Calculated properties

Within GGA-PBEsol, tetragonal intermetallic Ti2NbMg (space group P4/mmm) (in the Ti2NbIn lattice) is found to have an electronic density of states near the Fermi level (within about 0.2 eV) of 1.232 states/eV per atom, an average Fermi velocity of 2.701 10⁵ m/s, a direction-averaged Drude plasma frequency of 4.021 eV, a free-carrier plasma energy in the ab plane of 4.102 eV, a c-axis unscreened plasma energy of 3.854 eV and a bulk resistivity × MFP, directional mean of 9.837 10⁻¹⁶ Ω m².

Within MS-PBEl, NbMo7 (space group I4/mmm) is found to have an electronic density of states near the Fermi level (within about 0.2 eV) of 0.545 states/eV per atom.

trigonal PtZrSe3Te (space group P3m1) (in the HfZrSe3Te lattice) was studied in rVV10, where its electronic density of states near the Fermi level (within about 0.2 eV) equals 0.165 states/eV per atom.

Within DFT-LDA, V2TaMoSi4 (space group Pmm2) is found to have an electronic density of states near the Fermi level (within about 0.2 eV) of 0.611 states/eV per atom.

monoclinic niobium zinc chloride (Nb2ZnCl6) (space group C2/m) was studied in DFT-LDA, where its electronic density of states near the Fermi level (within about 0.2 eV) equals 0.286 states/eV per atom.

orthorhombic intermetallic Mn3Sn2Al (space group Cmmm) was studied in GGA-PBEsol (remark: not the ground state), where its electronic density of states near the Fermi level (within about 0.2 eV) equals 0.761 states/eV per atom, its VRH shear modulus G equals 48.21 GPa, its isotropic Young's modulus in the Voigt–Reuss–Hill (VRH) scheme equals 125.8 GPa, its maximum local spin moment equals 2.405 Bohr magnetons, its ν (Hill average) equals 0.304 and its longitudinal sound speed in the polycrystalline material equals 4.660 km s⁻¹.

Within MS2, cubic intermetallic MoTi2Al (space group Fm-3m) is found to have an electronic density of states near the Fermi level (within about 0.2 eV) of 0.672 states/eV per atom and an average Fermi velocity of 3.171 10⁵ m/s.

Within optPBE-vdW, trigonal intermetallic Ti3TaZn2 (space group P-3m1) (in the Ti3TaSn2 lattice) is found to have an electronic density of states near the Fermi level (within about 0.2 eV) of 1.533 states/eV per atom.

Within HSE06 hybrid DFT, orthorhombic titanium ruthenium silicide (TiRuSi2) (space group Pmn2_1) is found to have an electronic density of states near the Fermi level (within about 0.2 eV) of 0.407 states/eV per atom.

Within HSE06 hybrid DFT, tetragonal SrGa2B2N (space group I4/mmm) is found to have an electronic density of states near the Fermi level (within about 0.2 eV) of 0.171 states/eV per atom.

orthorhombic calcium aluminum silicide (Ca2AlSi3) (space group Imm2) was studied in optB88-vdW, where its electronic density of states near the Fermi level (within about 0.2 eV) equals 0.308 states/eV per atom.

Within r2SCAN+SOC, tetragonal intermetallic Mg2TiAl (space group P4/mmm) (in the Mg2TiSn lattice) is found to have an electronic density of states near the Fermi level (within about 0.2 eV) of 0.579 states/eV per atom.

γ''-NbNi3 (under uniaxial strain of +2% in the [001] direction, other dimensions fixed) was studied in HSE06 hybrid DFT, where its electronic density of states near the Fermi level (within about 0.2 eV) equals 0.275 states/eV per atom, its average Fermi velocity equals 5.950 10⁵ m/s, its strain energy Es equals 4.873 meV/atom and its stress along the uniaxial loading direction (positive for tension) equals 6.468 GPa.

Within DFT-LDA, rhombohedral intermetallic AgZn2Ga (space group R3m) is found to have an electronic density of states near the Fermi level (within about 0.2 eV) of 0.267 states/eV per atom and an average Fermi velocity of 10.12 10⁵ m/s.

Within rev-vdW-DF2, orthorhombic lanthanum scandium aluminum nitride (LaSc2AlN4) (space group Pmmm) (in the YSc2AlN4 lattice) is found to have an electronic density of states near the Fermi level (within about 0.2 eV) of 0.153 states/eV per atom.

Within WC, monoclinic intermetallic YScAu4 (space group C2/m) is found to have an electronic density of states near the Fermi level (within about 0.2 eV) of 0.360 states/eV per atom.

Within r2SCAN meta-GGA, ZnCo3Al2 (space group P4/mmm) (on the lattice of MgCo3Al2) is found to have an electronic density of states near the Fermi level (within about 0.2 eV) of 0.334 states/eV per atom, a direction-averaged Drude plasma frequency of 4.026 eV, a free-carrier plasma energy in the ab plane of 4.264 eV, a c-axis unscreened plasma energy of 3.502 eV, a bulk resistivity × MFP, directional mean of 15.35 10⁻¹⁶ Ω m² and a basal-plane ρλ of 13.57 10⁻¹⁶ Ω m².

Within HSE12s, cubic zirconium cobalt boride (ZrCo3B) (space group Pm-3m) (in the ZrRh3B lattice) is found to have an electronic density of states near the Fermi level (within about 0.2 eV) of 0.393 states/eV per atom, a DOS spin polarization near EF of -31.13 % and a maximum local spin moment of 2.331 Bohr magnetons.

cubic intermetallic NbCoNiAl (space group F-43m) (at p = 3 GPa) was studied in HSE06 hybrid DFT, where its electronic density of states near the Fermi level (within about 0.2 eV) equals 0.397 states/eV per atom, its DOS spin polarization near EF equals -3.70 % and its maximum local spin moment equals 1.792 Bohr magnetons.

Within r2SCAN meta-GGA, SrTiPt2Ga (space group I-4m2) (-0.5% biaxial strain in the (001) plane) is found to have an electronic density of states near the Fermi level (within about 0.2 eV) of 0.923 states/eV per atom, a strain energy Es of 0.341 meV/atom and a half-trace of the in-plane stress tensor (compression negative) of -0.639 GPa.

La3PAs2 (space group Immm) was studied in MS1, where its electronic density of states near the Fermi level (within about 0.2 eV) equals 0.043 states/eV per atom.

Within GGA-PBEsol, orthorhombic intermetallic YRuCu (space group Imma) (+2% equibiaxial strain in (001), other strain components zero) is found to have an electronic density of states near the Fermi level (within about 0.2 eV) of 0.685 states/eV per atom, a strain energy Es of 13.02 meV/atom and a half-trace of the in-plane stress tensor (compression negative) of 5.940 GPa.

Within HSE06 hybrid DFT, tetragonal ScPSe (space group I4/mmm) (remark: doubtful: the k-mesh, or the interpolation on it, may be too coarse) is found to have an electronic density of states near the Fermi level (within about 0.2 eV) of 0.044 states/eV per atom.

tetragonal iron cobalt germanide (Fe3Co4Ge) (space group P4/mmm) was studied in HLE17, where its electronic density of states near the Fermi level (within about 0.2 eV) equals 0.489 states/eV per atom, its DOS spin polarization near EF equals -44.66 % and its maximum local spin moment equals 3.000 Bohr magnetons.

tetragonal intermetallic Pt4Cu (space group I4/mmm) was studied in optB88-vdW, where its electronic density of states near the Fermi level (within about 0.2 eV) equals 1.636 states/eV per atom.

Within GGA-PBEsol, tetragonal intermetallic BaHgGa2Al (space group I-4m2) is found to have an electronic density of states near the Fermi level (within about 0.2 eV) of 0.298 states/eV per atom, a VRH shear modulus G of 35.71 GPa, an isotropic Young's modulus in the Voigt–Reuss–Hill (VRH) scheme of 88.22 GPa, an elastic constant C11 of 95.32 GPa, an elastic constant C12 of 24.79 GPa and an elastic constant C13 of 40.99 GPa.

Within r2SCAN meta-GGA, tetragonal intermetallic MgHf2Sn (space group P4/mmm) is found to have an electronic density of states near the Fermi level (within about 0.2 eV) of 0.700 states/eV per atom, an average Fermi velocity of 4.846 10⁵ m/s, a direction-averaged Drude plasma frequency of 5.067 eV, a free-carrier plasma energy in the ab plane of 5.414 eV, a c-axis unscreened plasma energy of 4.288 eV and a bulk resistivity × MFP, directional mean of 11.11 10⁻¹⁶ Ω m².

tetragonal intermetallic Ag4Co (space group I4/m) was studied in PBEsol+SOC, where its electronic density of states near the Fermi level (within about 0.2 eV) equals 0.835 states/eV per atom, its maximum local spin moment equals 1.741 Bohr magnetons and its maximum absolute local orbital moment equals 0.215 Bohr magnetons.

Within r2SCAN meta-GGA, orthorhombic tantalum niobium silicide (Ta2NbSi) (space group Ama2) (biaxially strained by +0.5% in the (010) plane) is found to have an electronic density of states near the Fermi level (within about 0.2 eV) of 1.007 states/eV per atom, a strain energy Es of 0.557 meV/atom and a half-trace of the in-plane stress tensor (compression negative) of 1.460 GPa.

hexagonal molybdenum zinc gallium carbide (Mo4ZnGaC2) (space group P-6m2) was studied in r2SCAN+rVV10, where its electronic density of states near the Fermi level (within about 0.2 eV) equals 0.474 states/eV per atom.

orthorhombic hafnium niobium nitride (HfNbN) (space group Pmn2_1) was studied in r2SCAN+SOC, where its electronic density of states near the Fermi level (within about 0.2 eV) equals 0.261 states/eV per atom.

Within r2SCAN-L, trigonal intermetallic Zr2Ru (space group P-3m1) (in the Ta2Ru lattice) is found to have an electronic density of states near the Fermi level (within about 0.2 eV) of 1.099 states/eV per atom.